TaMnH (space group Amm2)
functional: PBE
V/N: 10.6 Å3/atom